DFT results

Hf₂O [P4₂/mnm, No. 136] | DFT-r2SCAN | theoretical density 13.39 g/cc | ⟨dNN⟩ 2.174 angstrom | cell length a 5.327 angstrom | cell length c 3.259 angstrom | ⟨dNN⟩ (Hf site, 3-fold coordination) 2.244 angstrom
NaIn2Br3 [C2/m], C2 order with 50% unlike pairs | DFT-HSE06 | theoretical density 4.018 g/cc | ⟨dNN⟩ 3.107 angstrom | cell length a 7.921 angstrom | lattice parameter b 13.57 angstrom | cell length c 7.998 angstrom | angle between the a and c axes of the conventional cell 108.8 deg
NaCa2Ga4 [Immm] | DFT-PBEsol | theoretical density 3.947 g/cc | ⟨dNN⟩ 2.787 angstrom | cell length a 3.779 angstrom | lattice parameter b 4.409 angstrom | cell length c 19.29 angstrom | ⟨dNN⟩ (Na site, 12-fold coordination) 3.189 angstrom
MgIr₂CoC [P4/mmm, No. 123] | DFT-r2SCAN | theoretical density 12.54 g/cc | ⟨dNN⟩ 2.151 angstrom | cell length a 4.028 angstrom | cell length c 3.916 angstrom | ⟨dNN⟩ (Ir site, 2-fold coordination) 2.014 angstrom
Ba₂Ir₃Pt [C2/c, No. 15] | DFT-r2SCAN | theoretical density 14.09 g/cc | ⟨dNN⟩ 2.913 angstrom | cell length a 9.650 angstrom | lattice parameter b 5.656 angstrom | cell length c 9.675 angstrom | angle between the a and c axes of the conventional cell 110.9 deg
cobalt oxyfluoride [P4₁2₁2, No. 92] | DFT-r2SCAN (remark: not the ground state) | theoretical density 5.367 g/cc | ⟨dNN⟩ 1.828 angstrom | cell length a 4.384 angstrom | cell length c 6.048 angstrom | ⟨dNN⟩ (Co site, 6-fold coordination) 1.933 angstrom
Co2NiSn [P4/mmm] | DFT-r2SCAN | theoretical density 9.406 g/cc | ⟨dNN⟩ 2.550 angstrom | cell length a 3.606 angstrom | cell length c 4.008 angstrom | ⟨dNN⟩ (Sn site, 12-fold coordination) 2.647 angstrom
C₂F₃N [P2₁/c, No. 14], under an applied pressure of 1.5 GPa | r²SCAN+D3(BJ) | theoretical density 2.080 g/cc | ⟨dNN⟩ 1.268 angstrom | average F-site bond length (first coordination sphere) 1.329 angstrom
BaPdZn₃ [Pm3̄m, No. 221] | DFT-r2SCAN | theoretical density 6.243 g/cc | ⟨dNN⟩ 2.648 angstrom | cell length a 4.891 angstrom | ⟨dNN⟩ (Pd site, 6-fold coordination) 2.446 angstrom
Hg₂SnSiP₄ [I4̄, No. 82] | DFT-r2SCAN | theoretical density 6.004 g/cc | ⟨dNN⟩ 2.368 angstrom | cell length a 5.781 angstrom | cell length c 11.12 angstrom | ⟨dNN⟩ (Sn site, 4-fold coordination) 2.521 angstrom
Sc2Ru6C [Fm-3m] | DFT-r2SCAN | theoretical density 9.346 g/cc | ⟨dNN⟩ 2.232 angstrom | cell length a 7.955 angstrom | ⟨dNN⟩ (Sc site, 12-fold coordination) 2.814 angstrom
Ta₄ReWTiMn [Pmm2, No. 25] | DFT-PBEsol | theoretical density 15.70 g/cc | ⟨dNN⟩ 2.692 angstrom | cell length a 3.153 angstrom | lattice parameter b 13.42 angstrom | cell length c 8.974 angstrom | ⟨dNN⟩ (Ti site, 8-fold coordination) 2.798 angstrom
Li2PbSnS2Se2 [P2], P2 order with 44% unlike pairs | DFT-HSE06 | theoretical density 4.849 g/cc | ⟨dNN⟩ 2.507 angstrom | cell length a 6.814 angstrom | lattice parameter b 6.873 angstrom | cell length c 8.217 angstrom | angle between the a and c axes of the conventional cell 90.25 deg
ZrFeCo₄ [F4̄3m, No. 216], -3.6% equibiaxial strain in (001) | DFT-PBEsol | theoretical density 8.977 g/cc | ⟨dNN⟩ 2.376 angstrom | shortest bond length from Co to its first coordination sphere 2.228 angstrom | maximum first-shell bond length around cobalt 2.360 angstrom | strain along the (001) plane normal 4.101 %
Ta₂MoPt [P4/mmm, No. 123] | DFT-r2SCAN | theoretical density 16.29 g/cc | ⟨dNN⟩ 2.775 angstrom | cell length a 3.277 angstrom | cell length c 6.201 angstrom | ⟨dNN⟩ (Ta site, 14-fold coordination) 2.972 angstrom
NbSn₄S₈Se₂ [P3m1, No. 156] | r²SCAN+rVV10 | theoretical density 4.746 g/cc | ⟨dNN⟩ 2.571 angstrom | cell length a 3.637 angstrom | cell length c 29.99 angstrom | ⟨dNN⟩ (Nb site, 6-fold coordination) 2.580 angstrom
Ag₃Cu₃Ga₂ [Pmmm, No. 47] | DFT-r2SCAN | theoretical density 9.297 g/cc | ⟨dNN⟩ 2.659 angstrom | cell length a 3.652 angstrom | lattice parameter b 4.015 angstrom | cell length c 7.963 angstrom | ⟨dNN⟩ (Ag site, 12-fold coordination) 2.761 angstrom
TaWMo4RhIr [Pmm2] | DFT-r2SCAN | theoretical density 13.89 g/cc | ⟨dNN⟩ 2.558 angstrom | cell length a 4.971 angstrom | lattice parameter b 4.972 angstrom | cell length c 5.048 angstrom | ⟨dNN⟩ (Rh site, 12-fold coordination) 2.795 angstrom
KIrAu3C6N6 [P312] | DFT-r2SCAN | theoretical density 5.253 g/cc | ⟨dNN⟩ 1.466 angstrom | cell length a 6.938 angstrom | cell length c 7.418 angstrom | ⟨dNN⟩ (Ir site, 6-fold coordination) 1.997 angstrom
Cs2InBiBr6 [Fm-3m], +2% biaxial strain in the (001) plane | DFT-HSE06 | theoretical density 4.060 g/cc | ⟨dNN⟩ 3.164 angstrom | shortest bond length from Bi to its first coordination sphere 2.852 angstrom | maximum first-shell bond length around bismuth 2.878 angstrom | strain along the (001) plane normal -0.457 %
CrCoFe₆Pt₂Ni₆ [Cm, No. 8] | DFT-PBEsol (remark: doubtful) | theoretical density 10.81 g/cc | ⟨dNN⟩ 2.483 angstrom | cell length a 10.12 angstrom | lattice parameter b 5.040 angstrom | cell length c 8.734 angstrom | angle between the a and c axes of the conventional cell 125.0 deg
Cs₃GaF₆ [I4/mmm, No. 139] | DFT-r2SCAN | theoretical density 4.607 g/cc | ⟨dNN⟩ 2.218 angstrom | cell length a 6.439 angstrom | cell length c 10.13 angstrom | ⟨dNN⟩ (Ga site, 6-fold coordination) 1.917 angstrom
NbCoSn [P6̄2m, No. 189] | DFT-r2SCAN | theoretical density 9.233 g/cc | ⟨dNN⟩ 2.562 angstrom | cell length a 6.724 angstrom | cell length c 3.728 angstrom | ⟨dNN⟩ (Nb site, 11-fold coordination) 2.878 angstrom; vs expt.: NbCoSn (half-Heusler, F-43m): density 8.51 g/cm³ (polycrystal, 99.86% dense, spark plasma sintered, Archimedes)
Te [C2/c] | rev-vdW-DF2 | theoretical density 5.790 g/cc | ⟨dNN⟩ 2.840 angstrom | cell length a 16.34 angstrom | lattice parameter b 11.02 angstrom | cell length c 8.672 angstrom | angle between the a and c axes of the conventional cell 110.3 deg; vs expt.: Te (hexagonal-rhombohedral, P3121): density 6.24 g/cm³ (293 K)